crystal, symmetry, system, functional, result
ordered Mg0.75Zn0.25S0.75Te0.25, Amm2, -, PBE, atomic volume 24.7 Å3/atom
CuZn, R-3m, "Mg atom occupying a Zn lattice site, 1 in every 16 substituted", PBEsol, lattice constant a 2.623 Å; length of lattice vector c 12.51 Å; average bond length at the dopant site (12 nearest neighbors) 2.637 Å; change in cell volume per atom 0.994 %
In4Sn3Pb, I-42m, -, rev-vdW-DF2, average DOS within approximately ±0.4 eV of the Fermi level 0.528 states/eV per atom
delafossite LuAgO2, -, "Pb atom occupying an Ag lattice site, 1 in every 7 substituted", PBEsol, lattice constant a 3.386 Å; length of lattice vector c 18.86 Å; average bond length at the dopant site (2 nearest neighbors) 2.349 Å; change in cell volume per atom 1.254 %